Calculated properties

[RPBE on r2SCAN+rVV10 geometries] one Ti atom on free-standing monolayer 1H-MoTe2 with one Te vacancy in the upper face (remark: the same calculation in r2SCAN+rVV10 missed its lab check): E_b at the lowest-energy site, relative to the free atom (positive = bound) = 5.08 eV, energy at the penetration transition state, referenced to the free atom = -1.41 eV, energy at the most stable site relative to an adatom on the pristine sheet = -3.64 eV, energy at the top of the pass-through path measured from the adatom state on the pristine monolayer = 0.03 eV
[DFT-r2SCAN] heavily doped GaP (F-43m) with 3.12% substitution of Ga by Zn ([Zn] = 7.7×10²⁰ cm⁻³), periodic array of neutral dopants, at the undoped r2SCAN lattice (remark: not checked against measurements): average relative lattice constant change expected on relaxing the supercell = -0.037 %, linear lattice dilation per unit dopant density = -0.48 Å^3, calculated strain-induced band-gap shift (dopant lattice strain only) = -0.002 eV
[r2SCAN+rVV10] (OH + H)/Ge(100)-(2×1) (one pair per dimer, all OH on one side of the row), surface Ge atom (bonded to 3 Ge, and to Cl of the adsorbate; 1.7 Å below the adsorbate-free surface's top heavy atom) beside reacted BCl3 (split into BCl2HO (with OH from the slab, with no bond to the surface) and Cl (on Ge)), coverage 0.78 per nm² (remark: other products may be lower): minimum bond distance r_min(Ge–Ge) = 2.44 Å, longest Ge–Ge bond length = 2.51 Å, Ge–Cl bond length to the adsorbate = 2.20 Å
[DFT-r2SCAN] amorphous In-Ga mixed oxide with a molar In-to-Ga ratio of 1:5, Ga atom (bonded to 5 O; to 4 O without the defect; 3.31 Å from the defect) at interstitial H (charge -1; as H on metal; nearest metals Ga at 1.5 Å, Ga at 2.2 Å, Ga at 2.6 Å, Ga at 3.2 Å and Ga at 3.3 Å) (remark: such values missed their lab check; a learned potential made the glass; usually not the lowest form at this charge): ⁷¹Ga C_Q = -18.0 MHz, electric-field-gradient (EFG) asymmetry η = 0.45
[r2SCAN molecular dynamics] (110)-oriented Si slab with one Si-H bond per top atom, to which 0.8 HCl per nm² is then added, recoil ejection of SiCl from the surface, kick along the outward normal to the group SiCl as a whole, which has 3 Si-Si bonds to the surface and whose Si lies 2.59 Å below the highest atom, 1.25 nm² cell at 0 K, one trajectory after a recoil of 10.49 eV: vertical displacement of SiCl at 9.31 fs = 0.52 Å, vertical displacement of SiCl at 19.17 fs = 1.02 Å, vertical displacement of SiCl at 31.51 fs = 1.58 Å, vertical displacement of SiCl at 43.43 fs = 2.02 Å, vertical displacement of SiCl at 61 fs = 2.54 Å, vertical displacement of SiCl at 83 fs = 3.02 Å
[DFT-r2SCAN] amorphous mixed oxide of indium, gallium and zinc in the atomic proportions 2:1:1, O atom (bonded to 3 In and 1 Ga; 2.70 Å from the defect) at an O vacancy (charge +2; the missing O was bonded to 1 In and 2 Ga; nearest metals Ga at 1.7 Å, Ga at 2.2 Å, In at 2.3 Å, Zn at 3.1 Å and In at 3.3 Å) (remark: not checked against measurements; a learned potential made the glass; includes a lasting rearrangement of the glass; without the cell's charged background, about 0.2 eV higher per unit of positive charge; with the core hole its sign may differ): initial-state O 1s core-level shift (CLS) from the mean O binding energy in the defect-free film = 0.01 eV, initial-state ΔBE(O 1s) vs. the same atom without the defect = 0.20 eV
[optB88-vdW//rev-vdW-DF2] the reaction ZrCp2Cl* + Al(CH3)3Cl* → Zr(CH3)Cp2Cl* + Al(CH3)2Cl* on Al-terminated D023-ZrAl3(110) (remark: the same calculation in rev-vdW-DF2 missed its lab check; a lower minimum lies just before the saddle; only an estimate, as no saddle converged): activation energy relative to the separately adsorbed reactants = 1.11 eV
[optB88-vdW//rev-vdW-DF2] Ir(cyclo[CCHCHCHCH])(cod)* → Ir(cod)* + cyclo[CCHCHCHCH]* on Ir(100), cod: 1,5-cyclooctadiene (remark: this method puts whole depositions too far uphill; an adsorbate's ring lies on the surface, and has nearly left its metal): reaction energy relative to isolated adsorbed species, without coadsorbate interactions = 0.23 eV
[DD-r2SCAN] 4H-silicon carbide (#186), complex formed by a Mg dopant on a Si site and a Cl dopant on a C site, in its lowest form at each charge (remark: not checked against measurements): defect relaxation volume for q = 0 = 16.7 Å^3, slope of the defect formation energy versus biaxial strain in the (001) plane (tensile positive) for charge state 0 = -444 meV/%, dE_f/dε for uniaxial stress ∥ [100] (ε > 0 in tension, q = 0, min. over orientations) = -225 meV/%, maximum ∂E_form/∂ε over orientations, uniaxial tension along [100] with lateral relaxation, charge state 0 = -148 meV/%
[DFT-r2SCAN] amorphous In-Zn mixed oxide with a molar In-to-Zn ratio of 5:1, Zn atom (bonded to 4 O; 3.56 Å from the defect) at an O vacancy holding two H (charge 0; as two H on metals; the missing O was bonded to 2 In and 1 Zn; nearest metals Zn at 1.9 Å, In at 2.2 Å, In at 2.4 Å, Zn at 3.2 Å and In at 3.4 Å) (remark: such values missed their lab check; a learned potential made the glass; the structure isn't a minimum in HSE06): ⁶⁷Zn NQCC (C_Q) = -15.1 MHz, electric-field-gradient (EFG) asymmetry η = 0.11
[RPBE] cubic barium fluoride (#225), fluorite-type structure, in tension along [111], other stresses relaxed: true tensile stress σ at ε = 1% = 0.50 GPa, true tensile stress σ at ε = 2.5% = 1.18 GPa, true tensile stress σ at ε = 5% = 2.12 GPa, true tensile stress σ at ε = 7.5% = 2.77 GPa, true tensile stress σ at ε = 10% = 3.13 GPa, true tensile stress σ at ε = 11.2% = 3.22 GPa
[DFT-r2SCAN] amorphous In-Zn mixed oxide with a molar In-to-Zn ratio of 1:5, Zn atom (bonded to 4 O; 3.10 Å from the defect) at an O vacancy with one H 2.6 Å away (charge +1; as H on metal; the missing O was bonded to 1 In and 3 Zn; the metals nearest to the vacant site are Zn at 2.4 Å, Zn at 2.6 Å, Zn at 2.7 Å, In at 2.9 Å and Zn at 3.1 Å) (remark: such values missed their lab check; a learned potential made the glass; includes a lasting rearrangement of the glass; the sign means little, as η is near 1): ⁶⁷Zn NQCC (C_Q) = 27.6 MHz, electric-field-gradient (EFG) asymmetry η = 0.96
[DFT-r2SCAN] normal Si-O bond near the interface of a-La₂O₃ on a-SiO₂, 2.7 Å into the amorphous SiO2 from interface 1, total charge 0, reaction: Si-O + NH3 → Si-NH2 + H-O (remark: one path at one site in one model; not checked against measurements): energy change from the isolated neutral site and gaseous NH₃ to the initial state = -0.50 eV, apparent reaction barrier measured from the isolated neutral site and gaseous NH₃ = 2.14 eV, energy of the final state with respect to the neutral site plus free NH₃ = -0.45 eV
[rev-vdW-DF2//r2SCAN+rVV10] β-Si3N4(0001) with 6.0 NH2 and 6.0 NH per nm², reaction Ta-N-H* + Ti(NMe2)4 → Ta-N-Ti(NMe2)3* + HNMe2 (next cycle's ligand exchange; following N-H* + TaCl5 → N-TaCl4* + HCl and then N-TaCl4* + NH3 → N-TaCl3(NH2)* + HCl and then N-TaCl3(NH2)* + NH3 → N-TaCl2(NH2)2* + HCl and then N-TaCl2(NH2)2* + NH3 → N-TaCl(NH2)3* + HCl and then N-TaCl(NH2)3* + NH3 → N-Ta(NH2)4* + HCl; the grafted Ta is bonded to one NH of the surface), 1.50 nm² cell (remark: r2SCAN+rVV10 missed its lab check on barriers; a lower path may exist; other bonds change too): activation energy measured from the first image of the path = 0.61 eV, ΔE‡ relative to separated reactants = -0.29 eV, reverse barrier height measured from the adsorbed product state = 0.51 eV, overall E_a (max. rise from any state to a later state, incl. desorption) = 0.70 eV
[DFT-HSE06] orthorhombic hafnium oxide (#29), La dopant on a Hf site, charge +2, spin 3/2, about C1 symmetry, nucleus: O with 1 O at 2.08 Å and 4 Hf at 2.20 to 2.32 Å, 6.33 Å from the atom with the most spin (remark: a lower, rearranged state exists; the ground state is unsure; the defect's images may have set the spin's place; the electron may be partly the host's own): ¹⁷O A-tensor eigenvalue of smallest magnitude = -1.63 MHz, ¹⁷O HFC principal value A_ii (second largest in magnitude) = -1.77 MHz, largest-magnitude principal value of the ¹⁷O hyperfine tensor = -66.7 MHz, A_iso^core(¹⁷O) = 18.5 MHz
[ωB97M-V/SMD//B3LYP-D4] oxidation of the Ge-Ge bond in the Ge(GeH₃)₃-GeH₃ cluster (a model for germanium) by H₂O₂ in the presence of F⁻ in aqueous medium, 3 further explicit waters, etchant at 1 mol/L, its parts already together, one-step oxidation (remark: this method missed its lab check; the change with temperature is unreliable; ωB97M-V's barriers for Ge and SiGe are far above those from measured etch rates): Δ‡G at 80 °C (greatest increase from the reactants or any preceding local minimum) = 171.1 kJ/mol, log10 of the per-bond transition state theory rate in s⁻¹ at 80 °C with 1 M preformed etchant complex = -12.4
[DFT-HSE06] HfZrO4 (P21), Mn on Hf's site, an ordered alloy: nearest-neighbour distance d_NN of Mn (neighbour: O), charge +2 = 1.87 Å, Mn off-site displacement, q = +2 = 0.39 Å, nearest-neighbour distance d_NN of Mn (neighbour: O), charge +1 = 1.87 Å, Mn off-site displacement, q = +1 = 0.40 Å, nearest-neighbour distance d_NN of Mn (neighbour: O), charge 0 = 1.86 Å, Mn off-site displacement, q = 0 = 0.32 Å
[RPBE on rescaled r2SCAN geometries] cubic palladium (#225), F at a vacancy trap site, vacancies in equilibrium, under 1 bar each of HF and H2, if no compound forms (remark: not checked against measurements; run without spin, though r2SCAN would give the crystal moments): log₁₀ c_eq (dissolved F atoms per host atom, T = 100 °C) = -40.2, log₁₀ c_eq (dissolved F atoms per host atom, T = 400 °C) = -23.2, log₁₀ c_eq (dissolved F atoms per host atom, T = 800 °C) = -15.3
[DFT-r2SCAN] hexagonal vanadium nitride (#187), Be diffusing by the vacancy mechanism, on V's site, paired with a vacancy of V (remark: a structure wasn't relaxed in its final electronic state): net atomic charge of Be from Bader analysis, lowest-energy state = 1.72 e, Be magnetic moment in the lowest-energy configuration = 0.04 μ_B, ground-state relaxation volume = -0.9 Å^3, shortest Be–N interatomic distance in the most stable configuration = 1.64 Å
[DFT-PBEsol] alpha-cristobalite SiO₂ (101) surface carrying 4.9 × 10¹⁴ single silanols/cm², band of the antisymmetric Si-O stretch of O bonded to two Si (one mode per cell) at the reacting site after the step O-H* + SiMe2(NMe2)2 → O-SiMe(NMe2)2* + CH4, 1.6 nm² cell (remark: such values missed their lab check in r2SCAN+rVV10; the product may have lower forms): harmonic frequency = 1093 cm-1
[PBEsol on HSE06 geometries] c-indium oxide, Mo dopant on an In site, charge +2, spin 1/2, on the In site with 6 O at a mean 2.19 Å, about C2 symmetry, nucleus: In with 6 O at 2.10 to 2.30 Å, 3.87 Å from the atom with the most spin, mean of 2 alike (remark: the isotropic part lacks core polarization): isotropic hyperfine coupling constant a_iso for ¹¹⁵In = 76.5 MHz, anisotropic ¹¹⁵In hyperfine interaction constant b (A∥ = a + 2b) = 0.89 MHz
[r2SCAN + T-matrix] cubic carbon (#227), B in an interstitial position, neutral, 1 unpaired electron (remark: not checked against measurements; leaves out scattering by the defect's spin or reorientation): lowest-lying phonon scattering resonance frequency, phase-shift derived, sharp or broad = 11 THz
[DFT-PBEsol] ZnInGaO4 (R3m), Au on In's site, ordered model, neutral (remark: its small supercell probably lowers the symmetry): Au–O interatomic distance (4 closest O neighbours) = 2.05 Å, k_stretch(Au–O) for the 4 nearest O atoms = 10.4 eV/Å², 5th shortest Au–O interatomic distance = 2.59 Å, k_stretch(Au–O) for the 5th nearest O = 1.2 eV/Å², 6th shortest Au–O interatomic distance = 2.63 Å, k_stretch(Au–O) for the 6th nearest O = 0.9 eV/Å²
[binary-encounter-Bethe (BEB) theory on G0W0 levels//ωB97X-D3(BJ)] gaseous InEtCl, name: chloro(ethyl)indium (remark: not checked against measurements): electron-impact ionisation rate coefficient for Maxwellian electrons at kT = 2 eV = 6e-16 m³/s, electron-impact ionisation rate coefficient for Maxwellian electrons at kT = 3 eV = 4.1e-15 m³/s, electron-impact ionisation rate coefficient for Maxwellian electrons at kT = 5 eV = 2.3e-14 m³/s, electron-impact ionisation rate coefficient for Maxwellian electrons at kT = 10 eV = 1.1e-13 m³/s
[TASK on r2SCAN geometries] ZnO (P63mc) with Ti on 6.25% of the Zn sites (2.6×10²¹ cm⁻³), periodic array of neutral dopants, at the undoped r2SCAN lattice, site symmetry m, no spin-orbit coupling (remark: not checked against measurements; another form is close in energy, and other methods may prefer it): electron–dopant scattering potential (rms matrix element × cell volume) for states 0.60 Å⁻¹ apart and 1.05 eV from the band edge = 24 eV Å³
[RPBE//r2SCAN+rVV10] HfF₄(1̄11) surface, reaction Hf(C2H5)2* + F* + Zn(C2H5)2(g) → Hf(C2H5)3* + ZnF(C2H5)(g) at a top Hf atom (originally bonded to 6 F), 1.78 nm² cell (remark: not checked against measurements): ΔE_uptake of the ligand = 1.83 eV
[DFT-r2SCAN] amorphous In-Ga-Zn oxide (In:Ga:Zn = 2:3:1), O atom (bonded to 1 In and 2 Ga; 3.69 Å from the defect) at interstitial H (charge -1; as a hydroxyl; nearest metals Ga at 2.1 Å, Ga at 2.3 Å, In at 2.4 Å, Zn at 2.7 Å and Zn at 3.2 Å) (remark: such values missed their lab check; a learned potential made the glass; the structure isn't a minimum in HSE06; metals trap two of the electrons, and in HSE06 such forms are almost never as stable as charge +1): ¹⁷O NMR quadrupolar coupling parameter C_Q = 5.40 MHz, electric-field-gradient (EFG) asymmetry η = 0.54
[DFT-HSE06] aluminum nitride, complex formed by a N vacancy and a B dopant on an Al site, charge 0, spin 1/2, about Cs symmetry, nucleus: Al with 3 N at 1.89 to 1.90 Å, 3.36 Å from the atom with the most spin: e²qQ/h of ²⁷Al = 8.68 MHz, EFG asymmetry (V_xx − V_yy)/V_zz = 0.11, spin-up minus spin-down electron count in the atom's Voronoi cell = 0.054 electrons, s contribution to the site's PAW-sphere spin magnetisation = 0.004 electrons, p-orbital spin population in the atom's PAW sphere = 0.008 electrons, d-orbital spin population in the atom's PAW sphere = 0.004 electrons
[HSE06 on r2SCAN geometries] amorphous In-Zn oxide (In:Zn = 1:2), In atom (bonded to 5 O; 3.63 Å from the defect) at an O vacancy holding one H (charge +1; as H on metal; the missing O was bonded to 2 In and 2 Zn; nearest metals Zn at 2.0 Å, In at 2.1 Å, Zn at 2.1 Å, In at 2.5 Å and Zn at 2.9 Å) (remark: such values missed their lab check, which had only other elements; a learned potential made the glass): ¹¹⁵In nuclear quadrupole coupling constant (C_Q) = -227 MHz
[PBEsol ΔSCF on r2SCAN+rVV10 geometries] bare Pt(111), W atom (in Cl4W; bonded to 4 Cl, and to 3 Pt of the surface) of the adsorbed product of the step WCl5 → WCl4* + Cl*, coverage 0.94 per nm² (remark: its lab check passed, but had no case like this; the program warned about the relaxation's electronic state; its calibration, in a metal, may not carry over; the product may have lower forms; less sure for a transition metal in a compound): W 4f7/2 core-level binding energy relative to E_F (calibrated against one experimental peak) = 32.91 eV
[r2SCAN+rVV10//rev-vdW-DF2] *H₂O → *OH + *H on C₂H₅*-precovered Ru(101̄5), 5.9 C₂H₅* nm⁻², 1.35 nm² cell (remark: the same calculation in rev-vdW-DF2 missed its lab check on clean surfaces' barriers; the layer has a lower arrangement that the search missed; the search may have missed a lower arrangement of the layer; any barrier to entering the layer is left out): apparent activation barrier, referenced to the gas-phase reactant = 0.14 eV
[PBEsol ΔSCF on r2SCAN+rVV10 geometries] (0001) face of alpha-phase Al₂O₃, hydroxylated to 5.1 terminally bound and 5.1 bridge-bonded OH per nm², surface Al atom (bonded to 3 O, and to Cl of the adsorbate; 1.7 Å below the adsorbate-free surface's top heavy atom) beside reacted BCl3 (split into BCl2 (on O) and Cl (on Al)), coverage 0.73 per nm² (remark: its lab check passed, but had no case like this; its calibration, in a metal, may not carry over; other products may be lower): binding energy E_b of the aluminum 2p3/2 level with respect to the vacuum level of the surface without adsorbates (calibrated to one measured line) = 79.53 eV